near-interface V_Ga for SiO2 on polar-face Al0.25Ga0.75N, 1.2 Å into the Al0.25Ga0.75N from interface 2, the N face, (000-1), of Al0.25Ga0.75N against SiO2, at a site bonded to 4 N / DFT-HSE06 (remark: one site in one model; the defect moves or rebonds away from this site; includes a wider rearrangement of the stack; not converged with the cell's size; this method missed its lab check) / E(+4/+3) − EV, with EV of Al0.25Ga0.75N: 0.25 eV / depth of the (+4/+3) level below the Al0.25Ga0.75N conduction band minimum: 3.47 eV / (+4/+3) charge transition level above the VBM of amorphous SiO2: 1.13 eV / (+4/+3) charge transition level below the CBM of amorphous SiO2: 6.34 eV / E(+3/+2) − EV, with EV of Al0.25Ga0.75N: 1.03 eV / depth of the (+3/+2) level below the Al0.25Ga0.75N conduction band minimum: 2.69 eV